formula	system	functional	remark	result
molecule of O2 occupying an interstice in an amorphous oxide of Ga and Zn in the atomic ratio 1:5	adjacent to a void, where the charge 0 state is a triplet O2 molecule with one O bound to Zn (2.46 Å) and one bound to no metal	HSE06 (relaxed in HSE06)	a learned potential made the glass; not checked against measurements, and a related check on crystals missed; one site in one model; includes a lasting rearrangement of the glass	effective electron–electron correlation energy U 0.56 eV
Si vacancy near the SiO2/Si0.75Ge0.25(001) interface (Si0.75Ge0.25 strained to Si)	Si0.75Ge0.25 side of interface 2, depth 2.0 Å, 4 Si first neighbours	TASK	one site in one model; a nearby site is lower; a lower state of another sort isn't counted; the defect moves or rebonds away from this site; includes a wider rearrangement of the stack; the carrier is trapped on other atoms nearby; not converged with the cell's size; the same calculation in HSE06 missed its lab check	effective U for charge state 0 2.54 eV
interstitial O in amorphous In-Ga-Zn oxide (In:Ga:Zn = 4:1:1)	at a site where it rests at charge 0 as a peroxide ion, with O bonded to In at 2.32 Å, In at 2.35 Å, Zn at 2.49 Å, and O bonded to In at 2.24 Å, In at 2.27 Å, In at 2.62 Å	HSE06 (relaxed in HSE06)	a learned potential made the glass; not checked against measurements, and a related check on crystals missed; one site in one model; includes a lasting rearrangement of the glass	effective electron–electron correlation energy U -0.94 eV
N occupying the oxygen site in amorphous 4:2:3 In-Ga-Zn oxide	on O site, pre-defect bond distances to Ga/In/In = 1.85/2.09/2.14 Å	HSE06 (relaxed in HSE06)	a learned potential made the glass; not checked against measurements, and a related check on crystals missed; one site in one model; includes a lasting rearrangement of the glass	effective electron–electron correlation energy U 0.75 eV
N-doped amorphous In-Zn-O (one N_O, In:Zn = 1:1)	on O site, pre-defect bond distances to Zn/In/In = 1.95/2.05/2.11 Å	HSE06 (relaxed in HSE06)	a learned potential made the glass; not checked against measurements, and a related check on crystals missed; one site in one model	effective electron–electron correlation energy U -0.43 eV
near-interface O vacancy in SiO2/Si(110)	0.6 Å from interface 2 in a-SiO2, coordinated by 2 Si	HSE	one site in one model; not converged with the cell's size; this method missed its lab check	effective U for charge state +1 -2.50 eV
N occupying the oxygen site in amorphous 1:3:2 In-Ga-Zn oxide	O site, original bond lengths Ga–O 1.84 Å, Zn–O 1.98 Å, Ga–O 2.01 Å, Zn–O 2.16 Å	DD-PBE0	a learned potential made the glass; not checked against measurements, and a related check on crystals missed; a single hole may be bound too weakly; one site in one model	effective electron–electron correlation energy U -0.72 eV
interstitial H near the a-ZrO2/a-Al2O3 interface	within amorphous Al2O3, 0.6 Å off interface 1, attached to 1 O in charge state q = +1, to 1 Al and 1 Zr in charge state q = -1	TASK	one site in one model; the H stays a proton, with its electrons on the stack's own atoms; the same calculation in HSE06 missed its lab check	effective U for charge state 0 -1.93 eV
interstitial O in amorphous In-Ga-Zn oxide (In:Ga:Zn = 2:1:1)	at a site where it rests at charge 0 as a peroxide ion, with O bonded to In at 2.12 Å, In at 2.22 Å, and O bonded to Zn at 2.01 Å, In at 2.16 Å	HSE06 (relaxed in HSE06)	a learned potential made the glass; not checked against measurements, and a related check on crystals missed; one site in one model	effective electron–electron correlation energy U -1.25 eV
N on O's site in amorphous In-Zn oxide (In:Zn = 5:1)	mean over sites	DD-PBE0	a learned potential made the glass; not checked against measurements, and a related check on crystals missed; a single hole may be bound too weakly	effective electron–electron correlation energy U -0.04 eV
interstitial O in amorphous InGaZnO4 (cooling rate of 270 × 10¹² K/s)	peroxide configuration when the defect charge is 0, one O coordinated by two Zn (1.94, 1.98 Å), the other by Zn (1.93 Å) and In (2.15 Å)	HSE	a learned potential made the glass; not checked against measurements, and a related check on crystals missed; a single hole may be bound too weakly; one site in one model	effective electron–electron correlation energy U -0.08 eV
C on Si's site near the interface of nitrided SiO2 on 4H-SiC(11-20)	in 4H-SiC, 3.7 Å from interface 2, site coordinated by 4 C	TASK	one site in one model; the same calculation in HSE06 missed its lab check	effective U for charge state 0 3.16 eV; effective U for charge state -1 0.22 eV
molecule of O2 occupying an interstice in an amorphous oxide of In and Ga in the atomic ratio 1:2	site by a void, relaxed structure for q = 0: triplet O2, zero metal coordination on each O	HSE	a learned potential made the glass; not checked against measurements, and a related check on crystals missed; one site in one model	effective electron–electron correlation energy U 0.33 eV
N occupying the oxygen site in amorphous 5:1:6 In-Ga-Zn oxide	site: O, original bonds: O–In 2.14 Å, O–In 2.20 Å, O–In 2.21 Å	DD-PBE0	a learned potential made the glass; not checked against measurements, and a related check on crystals missed; a single hole may be bound too weakly; one site in one model	effective electron–electron correlation energy U -0.60 eV
N on O's site in amorphous In-Ga-Zn oxide (In:Ga:Zn = 2:1:2)	at an O site originally bonded to Ga at 1.90 Å, In at 2.04 Å, In at 2.11 Å	HSE	a learned potential made the glass; not checked against measurements, and a related check on crystals missed; a single hole may be bound too weakly; one site in one model	effective electron–electron correlation energy U -0.56 eV
interstitial O in amorphous In-Ga oxide (In:Ga = 1:1)	at a site where it rests at charge 0 as a peroxide ion, with O bonded to Ga at 1.92 Å, In at 2.27 Å, and O bonded to Ga at 1.91 Å, Ga at 2.05 Å	r²SCAN	a learned potential made the glass; not checked against measurements, and a related check on crystals missed; a single hole may be bound too weakly; one site in one model	effective electron–electron correlation energy U -0.55 eV